Computed values

formula	symmetry	case	method	remark	result
Zr8Al2C3N3	P-3m1	-	DFT (PBE)	doubtful	volume 14.7 A^3/atom
HgZn5Te6	Pm	-	PBEsol+D3(BJ)	-	computed lowest direct bandgap 0.657 eV
HfNbN2	P-3m1	-	SevenNet-0 (machine-learned potential)	-	elastic constant C44 119.6 GPa; ν_H 0.345; polycrystalline longitudinal sound velocity 6.309 km/s; shear sound speed (polycrystalline) 3.068 km/s; Debye temperature from elastic wave velocities 456.7 K
SiO2	P6222	-0.75% strain applied along the [1-100] axis	DFT (PBEsol)	-	energy relative to the unstrained structure 0.349 meV per atom; uniaxial tensile stress (negative in compression) -0.912 GPa
CdTe	-	(001) in-plane biaxial strain of -1.2%	bond-order (force field)	-	energy relative to the unstrained structure 1.495 meV per atom; average of the two in-plane principal stresses (tension taken as positive) -0.590 GPa
Ni3Cu3Sn2	Pm	-	r2SCAN meta-GGA	-	volume 13.2 A^3/atom
HfZrCN	R3m	-	r2SCAN meta-GGA	doubtful: it includes the strain energy of another functional's geometry	E_f -1.62 eV per atom
Ni2AlAs	Pmn21	-	WC	-	density of states within about 0.2 eV of the Fermi energy 0.318 states/eV per atom